compound & symmetry & case & functional & remark & result \\
\hline
Rh2Zn4GeSi & P-6m2, hexagonal & - & r2SCAN & - & density of states within about 0.4 eV of the Fermi level 0.188 states/eV per atom \\
Sc6CoAg2 & Amm2, orthorhombic & - & HISS & - & density of states within about 0.4 eV of the Fermi level 0.886 states/eV per atom \\
LaInAl & Pnma, orthorhombic & - & HSE06 & - & density of states within about 0.4 eV of the Fermi level 0.557 states/eV per atom \\
MoReS2Te2 & Cm, monoclinic & - & HSE12s & - & density of states within about 0.4 eV of the Fermi level 0.164 states/eV per atom \\
Ba3Au4 & R-3, rhombohedral & neutral barium vacancy (VBa), 28-atom supercell & PBEsol & - & density of states within about 0.4 eV of the Fermi level 0.461 states/eV per atom \\
TiVFeCo & F-43m, cubic & zirconium incorporated on the titanium sublattice (Zr_Ti), substituted fraction x = 1/8 & r2SCAN & doubtful & density of states within about 0.4 eV of the Fermi level 0.790 states/eV per atom; spin polarisation near the Fermi level 49.28 %; net spin moment of the cell 14.1 μB; largest spin moment on one atom 1.708 μB \\
SrTaIr2Al & I-4m2, tetragonal & neutral iridium vacancy (VIr), 25-atom supercell & MS-B86bl & - & density of states within about 0.4 eV of the Fermi level 0.700 states/eV per atom \\
WTi2SiC4 & Pm, monoclinic & - & HISS & - & density of states within about 0.4 eV of the Fermi level 0.201 states/eV per atom \\
HfIrRhNi & Pmmm, orthorhombic & - & HSE06 & - & density of states within about 0.4 eV of the Fermi level 0.575 states/eV per atom \\
NbWS3Se & Pm & - & HSE06+D3(BJ) & - & density of states within about 0.4 eV of the Fermi level 0.299 states/eV per atom \\
Ca5GaGe2 & I4/mcm, tetragonal & silicon incorporated on the germanium sublattice (SiGe), substituted fraction x = 1/8 & r2SCAN+SOC & - & density of states within about 0.4 eV of the Fermi level 0.601 states/eV per atom \\
Ag3SiTe4 & Pmn21, orthorhombic & - & r2SCAN & - & density of states within about 0.4 eV of the Fermi level 0.522 states/eV per atom \\